Computed values

Crystal & Symmetry & Method & States at the Fermi level [per eV per atom] \\
\hline
AlFe$_{6}$Si & P4/mmm & r2SCAN & 0.44 \\
Pt$_{2}$Fe & P$\bar{6}$2m & r2SCAN & 0.55 \\
Zr3CSb & Cmcm & r2SCAN & 0.45 \\
Pd$_{3}$Ni$_{3}$Ge$_{2}$Si & P$\bar{6}$2m & r2SCAN & 0.26 \\